Calculated properties

## Al2S3 (C2/m), (100) surface, 7.4 Å film
HSE12 results
remark: doubtful: it includes the strain energy of another functional's geometry
surface energy σ: 0.1 J/m2